Simulation summary

* hydroxylated m-HfO2(-111) (2.3 terminal OH nm⁻², 2.3 bridging OH nm⁻²), reaction O-H* + ZrBr4 → O-ZrBr3* + HBr (first ligand exchange), 1.31 nm² cell: HSE06-D3(BJ)//r2SCAN+rVV10 (remark: not checked against measurements; other bonds change too) reaction energy (from the separated reactants to the separated products) -1.56 eV, reaction energy (from the separated reactants to the adsorbed products, before desorption) -2.26 eV, desorption energy of the gaseous product 0.71 eV
* amorphous In-Ga-Zn-O (In:Ga:Zn = 5:1:6), O atom (of a hydroxyl; neighbours Zn at 2.01 Å (which has 4 O), In at 2.21 Å (6 O), In at 2.22 Å (6 O); H at 0.984 Å; 0.98 Å from the defect) at interstitial H (charge +1; as a hydroxyl; nearest metals Zn at 2.4 Å, Ga at 2.5 Å, In at 2.7 Å, In at 2.7 Å and In at 3.0 Å): LAK ΔSCF on r2SCAN geometries (remark: a learned potential made the glass; includes a lasting rearrangement of the glass; without the cell's charged background, about 0.2 eV higher per unit of positive charge) core-level O 1s binding-energy shift (relative to its element's mean in the defect-free film) 1.99 eV
* hydroxylated monoclinic ZrO2(-111) surface (4.5 bridging OH/nm²), surface Zr atom (bonded to 6 O; 1.8 Å below the adsorbate-free surface's top heavy atom) beside intact adsorbed Ta(NMe2)5, coverage 0.75 per nm²: PBEsol ΔSCF on r2SCAN+rVV10 geometries (remark: its lab check passed, but had no case like this; at best metastable, as a reacted form is lower; a bond of the surface opens; less sure, as electrons probably drifted into a level that the hole pulls down; less sure for a transition metal in a compound) core-level Zr 3d5/2 binding-energy shift (relative to the substrate's own line) 0.02 eV
* Ba-doped monoclinic Hf0.5Zr0.5O2 (P21/c) with Ba on 3.12% of cation sites and charge-compensating vacancies on 1.56% of O sites, clamped to the polar phase's (111) plane at +3% biaxial strain, in its own lowest orientation, one quasi-random Zr16Hf15BaO63 cell: LDA (remark: not checked against measurements) energy relative to the polar Pca21 film -45.2 meV per formula unit
* hexagonal La2O3 (space group #164), nitrogen atom occupying an oxygen lattice site neighboring a silicon atom occupying a lanthanum lattice site, charge +2, at a 4-fold site of O, C1 symmetry, local vibrational mode: the 3rd highest of 5: r2SCAN (remark: its lab check passed, but had no case like this) isotope shift of the harmonic wavenumber (³⁰Si in place of ²⁸Si at the defect's Si) -2.5 cm-1, isotope shift of the harmonic wavenumber (¹⁵N in place of ¹⁴N at the defect's N) -3.6 cm-1, isotope shift of the harmonic wavenumber (¹⁸O in place of ¹⁶O at an O 1.68 Å from the defect's Si) -16.0 cm-1
* Mn-decorated Σ3(110) twist GB in bcc-Mo, substituting for Mo, 4.75 solute atoms per nm²: r2SCAN shortest Mn-Mo distance 2.66 Å, shortest Mn-Mn distance 2.73 Å, Bader charge of the Mn solute 0.22 e, expansion normal to the boundary, relative to the clean one -0.06 Å, magnetic moment of the Mn solute 3.42 μB
* tetragonal SrTiO3 (space group I4/mcm), Ru on Ti's site, charge +1, spin 3/2, about C1 symmetry, nucleus: Sr with 12 O at 2.66 to 2.85 Å, 3.4 Å from the atom with the most spin, mean of 3 alike: DD-PBE0 on HSE06 geometries (remark: some of the distortion may be the host's own) quadrupole coupling eQVzz/h of ⁸⁷Sr 4.65 MHz, net spin on the atom (in its Voronoi cell) 0.002 electrons
* 2H-AlN, carbon atom occupying an aluminum lattice site, net spin 1 μB at charge -2 and 0 μB at charge -3, in a metastable form at charge -3: DD-r2SCAN (remark: it has rearranged away from the named sites; one charge is never the lowest (negative U)) transition level above valence band (-2/-3) 5.69 eV, transition level below conduction band (-2/-3) 0.95 eV
* zinc-blende InP, carbon atom occupying a phosphorus lattice site neighboring a carbon atom occupying a phosphorus lattice site, charge +2, Cs symmetry: HSE06 at r2SCAN's lattice bond length C-C (at the defect, 64-site cell, one k-point) 1.256 Å
* the aqueous cleavage of the Si-O bond of SiF3-OSiH3 (a cluster model of SiO2) by HF2⁻, 6 further explicit waters, etchant at 1 mol/L, associative path: PBE0-D3(BJ)/SMD//B3LYP-D4 (remark: this method missed its lab check) Gibbs energy barrier at 25 °C (largest rise from the reactants or any minimum reached first) 36.3 kJ/mol, log10 of the Eyring rate per bond in s⁻¹ (25 °C, 1 mol/L of etchant) 6.4
* Zr segregant at the Σ11 (332)[1-10] STGB in fcc Cu, one solute atom per 1.20 nm²: PBEsol (remark: only its sign in r2SCAN was checked against measurements) Rice-Wang change in the work of separation per solute atom (negative if embrittling) (solute at its most stable site on either fracture surface) 0.38 eV
* 3.5 H atoms per nm² between two hcp Ru(0001) crystals, listed from the bottom up, close-packed rows parallel: r2SCAN (remark: an idealized interface) mean Bader charge of the interlayer's H atoms -0.23 e, shortest H-Ru distance 1.92 Å
* YF3(010) facet, reaction YI* + F* + SiI4(g) → YI2* + SiFI3(g) at a top Y atom (originally bonded to 8 F), 1.66 nm² cell: RPBE//r2SCAN+rVV10 (remark: not checked against measurements) reaction energy of the ligand's uptake 0.07 eV
* fluorinated monoclinic ZrO2(-111) surface at a F coverage of 18.0 nm⁻², reaction Zr(HCOO)* + 3 F* → Zr vacancy + ZrF3(HCOO)(g) at a top Zr atom (originally bonded to 6 F; already out on the surface, 6.4 Å from its lattice site), in a rebuilt form of the surface, 1.33 nm² cell: ωB97M-V//r2SCAN+rVV10 (remark: not checked against measurements; includes a rearrangement of the surface; the surface has many rebuilt forms, and lower ones may exist; the surface is metastable, as it has a lower form) desorption energy of the etch product 3.23 eV
* silanol-terminated SiO2 (α-cristobalite, (101) face) with 4.9 single ≡Si–OH sites per nm², C atom (in C4H10GaO3; bonded to 2 H, O and C) of the adsorbed product of the step O-GaEt2* + O3 → O-GaEt(CH2CH2-OOOH)* (earlier: GaEt3 binds at O-H and loses Et as C2H6), coverage 0.61 per nm²: r2SCAN ΔSCF on r2SCAN+rVV10 geometries (remark: not checked against measurements; the product may have lower forms) core-level C 1s binding-energy shift (relative to C bonded to 3 H and C in gaseous GaEt3) 1.34 eV, initial-state part of the C 1s shift (relative to C bonded to 3 H and C in gaseous GaEt3) 2.15 eV, final-state (screening) part of the C 1s shift (relative to C bonded to 3 H and C in gaseous GaEt3) -0.81 eV
* amorphous Al2O3/amorphous InGaZn4O7 heterostructure, added Sn atom (bonded to 6 O at 2.02 to 2.29 Å; 7.0 Å into the amorphous InGaZn4O7 from the interface) at Sn on Zn's site with added H (charge +3; 6.2 Å into the amorphous InGaZn4O7 from the interface) in a stack: HSE06 (remark: one small model of the interface; includes a wider rearrangement of the stack) intrinsic-atomic-orbital (IAO) charge of Sn (ground state) 1.61 e